La2AgAu (P21/m) by DFT (r2SCAN) -> Au 5d electron count per atom (filled states) 9.5, band center ε_5d − E_F of occupied Au states -5.07 eV
HfTiInN (P-3m1, trigonal) by DFT (r2SCAN) -> mean Hf Bader volume 14.6 Å3, mean Ti Bader volume 10.5 Å3, mean In Bader volume 25.2 Å3, mean N Bader volume 12.0 Å3